Computed values

| Crystal | System | Functional | Remark | Result |
|---|---|---|---|---|
| buckled-dimer Si$_{0.5}$Ge$_{0.5}$(100)p(2×2) surface without adsorbates | Sn atom (in C6H18N3Sn; bonded to 3 N, and to Ge of the surface) of reacted Sn(NMe2)4 (split into C6H18N3Sn (on Ge and Si) and C2H6N (on Si)), coverage 0.82 × 10¹⁴ cm⁻² | r²SCAN ΔSCF on r²SCAN+rVV10 geometries | not checked against measurements; one random arrangement of the alloy; other products may be lower | Sn 3d5/2 core-level shift vs. Sn bonded to 4 N in gas-phase tetrakis(dimethylamido)tin -0.14 eV; initial-state part of the Sn 3d5/2 shift (relative to Sn bonded to 4 N in gaseous Sn(NMe2)4) 1.78 eV; final-state (screening) part of the Sn 3d5/2 shift (relative to Sn bonded to 4 N in gaseous Sn(NMe2)4) -1.92 eV |
| interstitial H near the interface of Al2O3 on Ge(001) | 7.0 Å into the Ge from interface 2, the lower (001) face of Ge against Al2O3, bonded to 2 Ge at charge +1, bonded to 1 Ge at charge -1 | r2SCAN | one site in one model; one charge is only metastable; the same calculation in HSE06 missed its lab check | E(+1/0) − E$_V$, with E$_V$ of Ge 0.31 eV; E(0/-1) − E$_V$, with E$_V$ of Ge -0.02 eV |